DFT results

At the PBEsol on r2SCAN geometries level, vanadium diffusing interstitially in Ti₂AlN (P6₃/mmc, no. 194) shows a m_V, lowest-energy state of 0 μ_B.